According to r²SCAN+rVV10, HfO₂ (polar orthorhombic Pca2₁) doped with Lu on 12.5% of the cation sublattice and charge-balanced by vacancies on 3.12% of O sites (σ = 0, Hf₂₈Lu₄O₆₂ SQS (one configuration), homogeneous P reversal through P4_2/nmc) (remark: not checked against measurements; the tetragonal structure is distorted) has a switching barrier of 44.1 meV per formula unit, an energy of the reversed state relative to the start, with the dopants left in place of 31.0 meV per formula unit and a spontaneous polarization (half the charge switched along c) of 42.7 μC/cm².